DFT results

- triclinic Pb<sub>2</sub>(BF<sub>4</sub>)F<sub>3</sub> (space group P-1), (001) face: r²SCAN+rVV10 valence band maximum below the vacuum level 8.28 eV
- orthorhombic Ti<sub>4</sub>Nb<sub>2</sub>AgHg (space group Pmmm): r²SCAN+rVV10 (remark: the magnetic order is undecided) maximum local magnetic moment 0.34 μB, μ_0M_s 0.00 T, absolute DOS spin polarization at E<sub>F</sub> 0.00 %, min(E<sub>non</sub>-FM) − E<sub>FM</sub> -4 meV per magnetic atom
- orthorhombic MgCo<sub>8</sub>CdB<sub>8</sub> (space group Pmmn): DFT (r2SCAN) formation energy from the elements -0.23 eV atom⁻¹
- orthorhombic Ba<sub>2</sub>Sr<sub>3</sub>CaSi<sub>2</sub>O<sub>10</sub> (space group Cmmm): hybrid DFT (HSE06) calculated band gap 5.41 eV
- cubic EuF<sub>2</sub>, (111) face: DFT (r2SCAN) adsorption energy of CO calculated with this run's functional -0.41 eV, CO bond distance in the adsorbed state 1.143 Å
- rhombohedral CaHgO<sub>2</sub> (space group R-3m): DFT (r2SCAN) compression modulus 77 GPa
- Lu2ZrWRu4 (space group R-3m): DFT (r2SCAN) atomic volume 16.9 A^3/atom
- orthorhombic CrB, (010) face: DFT (r2SCAN) specific surface energy 2.91 J/m^2